Simulation summary

The band of the Si-O stretch of O bonded to Hf and Si (one mode per cell) at the reacting site after the step O-H* + Hf(MeCp)2Me(OMe) → O-Hf(MeCp)2Me* + MeOH on α-cristobalite SiO₂(101) slab bearing 4.9 single silanols (≡Si-OH) per square nanometer of surface (lateral cell size 1.6 nm²) was studied in rev-vdW-DF2 (remark: not checked against measurements; the product may have lower forms), where its infrared intensity (per cell, field normal to the surface) equals 340 km/mol.